First-principles data

[GW (G0W0 from PBEsol)] monoclinic BiSbTe₅ (Cm), -1% uniaxial strain parallel to [010]: calculated Eg = 0.8 eV
[r²SCAN] rhombohedral ordered Ba₀.₅Ca₀.₅SeO₃ (R3̄): calculated Eg = 4.7 eV
[HSE06] cubic AuNbTi₂ (Fm3̄m): calculated Eg = 0.0 eV
[GW (G0W0 from r2SCAN)] trigonal ordered Cs₀.₅Li₀.₅ZnP (P3̄m1): calculated Eg = 1.8 eV
[SOGGA] tetragonal Al₄Ir₆VTa (I4/mmm): calculated Eg = 0.0 eV
[SCAN] Cr4Mg (P-1): calculated Eg = 0.0 eV
[HISS] monoclinic InCrAg₂O₄ (C2/m) (remark: not the ground state): calculated Eg = 3.1 eV
[r2SCAN+SOC] tetragonal AgPt₄Pd₄ (I4/mmm): calculated Eg = 0.0 eV
[HISS] monoclinic PdNaCsO₂ (C2/m): calculated Eg = 2.9 eV
[SCAN] InAl2NAs2 (P3m1), +3% biaxial strain in the (0001) plane, other dimensions held: calculated Eg = 0.0 eV
[HSE06] orthorhombic Sr₂BaS₃ (Immm): calculated Eg = 2.5 eV
[evGW@r2SCAN] monoclinic ordered K₀.₅Na₀.₅TlI₂ (P2/m): calculated Eg = 4.8 eV
[v2-sregTM] hexagonal NiCa (P6₃/mmc): calculated Eg = 0.0 eV
[HSE12s] tetragonal Ag₅CaSi (P4/mmm), constrained to the CaPd₅Si lattice: calculated Eg = 0.0 eV
[HISS] Fr5CuO2Te (P4/mmm): calculated Eg = 1.9 eV
[AK13] orthorhombic ordered Mg₀.₅Zn₀.₅S (Pna2₁): calculated Eg = 4.8 eV
[TASK] trigonal PbSrLi₂As₂ (P3̄m1), constrained to the Li₂SrPbSb₂ lattice: calculated Eg = 1.2 eV
[mBJ] tetragonal ZnBeSe₂ (P4̄m2): calculated Eg = 3.6 eV
[HSE06] rhombohedral Al₃Ga₂In₂As₇ (R3m), constrained to the In₂Ga₂Al₃P₇ lattice: calculated Eg = 1.3 eV
[r²SCAN] tetragonal ordered Mg₀.₂Cd₀.₈O (I4/m), -1% biaxial strain parallel to (100): calculated Eg = 0.5 eV
[LDA] trigonal SeP₂O₆F₂ (P3̄): calculated Eg = 3.7 eV
[r2SCAN+rVV10] monoclinic Ag₂Au₃ (C2/m), -1.2% biaxial strain parallel to (001): calculated Eg = 0.0 eV
[HSE06] orthorhombic HgF₂ (Pnma), +1% uniaxial strain parallel to [100]: calculated Eg = 2.7 eV
[rMGGAC] rhombohedral NiIr₄Si₂ (R3̄m), +4.5% biaxial strain parallel to (0001): calculated Eg = 0.0 eV
[MVS] wurtzite MgTe (P6₃mc), +3% biaxial strain parallel to (0001): calculated Eg = 3.6 eV [experiment: unstrained MgTe (β, wurtzite, P63mc): band gap 3.49 eV (direct)]
[LDA (VWN)] cubic AlZnMg (F4̄3m): calculated Eg = 0.0 eV
[BEEF-vdW] RuAuO3 (Pmmm): calculated Eg = 0.0 eV
[HSE06] tetragonal BiNaFr₂H₂F₄ (I4/mmm): calculated Eg = 3.2 eV
[HSE12s] wolframite-type ScTaO4 (P2/c), -0.75% biaxial strain in the (010) plane: calculated Eg = 6.2 eV
[mTASK] LuBrI2 (P21/m), -1.5% biaxial strain in the (010) plane: calculated Eg = 4.1 eV
[HSE06] ZrInGa2 (I-4m2), on the lattice of ZrInAl2: calculated Eg = 0.0 eV
[HSE06] Y4In3GaSe2 (Pm), +2.4% uniaxial strain along [010]: calculated Eg = 0.0 eV